Calculated properties

Crystal; Symmetry; Theory; Remark; Formation energy from the elements [eV per atom]
IrPtAl2; P4/mmm; PBE; -; -0.92
Ti3VS5Se3; P3m1; PBE; doubtful: it includes the strain energy of another functional's geometry; -1.04
Sn2Ge2S3Se3; C2/m; rev-vdW-DF2; -; -0.35
Al2NP; P3m1; PBE; -; -0.68
KAs4O6Br; P6/mmm; LDA; doubtful: it includes the strain energy of another functional's geometry; -1.40
BaFe2HfO6; R32; r²SCAN; "not the ground state; doubtful: it includes the strain energy of another functional's geometry"; -2.37
HfNbCSi; R3m; PBEsol; doubtful: it includes the strain energy of another functional's geometry; -0.61
Mg2TiGeO6; R3; r²SCAN; -; -2.78